At the r2SCAN+rVV10 on rescaled rev-vdW-DF2 geometries level, Sc substituting for one Cu atom at a depth of 3.7 Å in Cu(110) (remark: the same calculation in rev-vdW-DF2 missed its lab check on pure metals) shows a substitution energy (Sc taken from solid Sc, Cu returned to solid Cu) of 0.03 eV. According to rev-vdW-DF2, Si/Ti-terminated Ti5Si3(0001) with one Ti atom 3.8 Å below the surface replaced by Sb (remark: this method missed its lab check on pure metals) has a substitution energy (Sb taken from gaseous SbH3 minus 3/2 H2, Ti returned to solid Ti) of 1.68 eV. According to BEEF-vdW on rescaled rev-vdW-DF2 geometries, Zr substituting for one N atom 2.1 Å below the (100) surface of TiN (optimized geometry has Zr off its nominal site) (remark: the same calculation in rev-vdW-DF2 missed its lab check on pure metals; metastable, as a structure with a displaced host atom lies over 1 eV lower) has a substitution energy (Zr taken from solid Zr, N returned to gaseous NH3 minus 3/2 H2) of 11.06 eV and a segregation energy (from the like site 4.3 Å deep, negative if this site is favored) of 0.43 eV. At the rev-vdW-DF2 level, Ir substituted for one Si atom 0.3 Å below the Si-terminated C49-TiSi2(021) surface (b the longest axis and a the shortest) (remark: this method missed its lab check on pure metals; the real surface would probably be partly covered by its own adatoms) shows a substitution energy (Ir taken from solid Ir, Si returned to solid Si) of 0.29 eV and a segregation energy (from the like site 5.1 Å deep, negative if this site is favored) of 0.08 eV. According to r2SCAN meta-GGA, Sb substituted at the Zr position in non-crystalline Ni50Zr50 (site-averaged) (remark: not checked against measurements; a learned potential made the glass; only 2 sites gave a value) has a substitution energy (against bulk Sb and bulk Zr) of -0.71 eV. At the r2SCAN+rVV10 on rescaled rev-vdW-DF2 geometries level, Ta in place of one Si atom 4.5 Å below the Mo/Si-terminated tetragonal MoSi2(110) surface (remark: the same calculation in rev-vdW-DF2 missed its lab check on pure metals) shows a substitution energy (Ta taken from solid Ta, Si returned to solid Si) of 2.27 eV. According to r2SCAN+rVV10 on rescaled rev-vdW-DF2 geometries, H in place of one Pt atom 4.6 Å below the Pt(111) surface (H sits at the side of the vacancy, whose formation is included) (remark: the same calculation in rev-vdW-DF2 missed its lab check on pure metals) has a substitution energy (H taken from gaseous ½ H2, Pt returned to solid Pt) of 0.46 eV. According to RPBE on rescaled rev-vdW-DF2 geometries, a single Ru-for-Ni substitution 4.3 Å under the terminating Al plane of NiAl(100) (remark: the same calculation in rev-vdW-DF2 missed its lab check on pure metals; the clean slab may be magnetic) has a substitution energy (Ru taken from solid Ru, Ni returned to ferromagnetic solid Ni) of -0.04 eV. At the BEEF-vdW on rescaled rev-vdW-DF2 geometries level, a single Ir-for-Nb substitution 0.7 Å under the terminating Si plane of NbSi2(10-12) (remark: the same calculation in rev-vdW-DF2 missed its lab check on pure metals) shows a substitution energy (Ir taken from solid Ir, Nb returned to solid Nb) of -0.26 eV and a segregation energy (from the like site 4.1 Å deep, negative if this site is favored) of -1.25 eV. At the RPBE on r2SCAN geometries level, Ge substituted at the Ti position in non-crystalline Ru50Ti50 (site-averaged) (remark: not checked against measurements; a learned potential made the glass; only 1 site gave a value) shows a substitution energy (against bulk Ge and bulk Ti) of 0.09 eV. At the BEEF-vdW on rescaled rev-vdW-DF2 geometries level, titanium replacing one tantalum atom 0.6 Å below the nitrogen-terminated (10-11) face of ε-phase TaN (remark: the same calculation in rev-vdW-DF2 missed its lab check on pure metals) shows a substitution energy (Ti taken from solid Ti, Ta returned to solid Ta) of -1.31 eV and a segregation energy (from the like site 3.7 Å deep, negative if this site is favored) of -0.28 eV. According to BEEF-vdW on rescaled rev-vdW-DF2 geometries, a single Zr-for-Ta substitution 1.2 Å under the terminating Si plane of TaSi2(10-12) (remark: the same calculation in rev-vdW-DF2 missed its lab check on pure metals) has a substitution energy (Zr taken from solid Zr, Ta returned to solid Ta) of -0.54 eV and a segregation energy (from the like site 4.2 Å deep, negative if this site is favored) of -0.52 eV.